Calculated properties

compound	system	functional	remark	result
α-Ga2O3:Sn (R-3c) with 1.56% of Ga replaced by Sn (6.5 × 10^20 cm^-3)	periodic neutral impurities, r2SCAN lattice of the undoped host, spin-orbit coupling neglected	DFT (r2SCAN)	the same calculation in HSE06 missed its lab check	Fermi level above the valence band edge 4.341 eV; optical effective mass of the electrons 0.377 m_e; unscreened plasma energy 1.54 eV
amorphous Ga-Zn mixed oxide with a molar Ga-to-Zn ratio of 1:2	O atom (bonded to 2 Ga and 1 Zn at 1.83 to 1.98 Å), sample 4, generated by quenching, no defect introduced	r2SCAN with semicore states	such values missed their lab check; a learned potential made the glass	quadrupole coupling C_Q of ¹⁷O 5.77 MHz
near-interface O_i at the GaN(0001)/Al2SiO5 interface	1.3 Å from interface 2 into the amorphous Al2SiO5, N-polar (000-1) GaN/Al2SiO5, 2 Al + 1 Si neighbours in charge state +2, 3 Al in charge state -2	hybrid DFT (HSE06)	one site in one model; includes a wider rearrangement of the stack; the defect moves or rebonds away from this site; its depth differs with its charge; this method missed its lab check; includes rebonding	mass-weighted displacement ΔQ between the charge states (0/-2) 22.5 amu^½ Å
bare (010) β-Ga2O3	surface Ga atom (bonded to 5 O; 1.7 Å below the adsorbate-free surface's top heavy atom) beside reacted TaCl5 (split into Cl4Ta (on Ga and O) and Cl (on Ga)), θ = 0.73 nm⁻²	r2SCAN on r2SCAN+rVV10 geometries	the surface is metastable, as it has a lower form; other products may be lower	Bader charge of Ga (ground state) 1.96 e; Bader charge of Ga (with the core hole, counting its charge) 2.35 e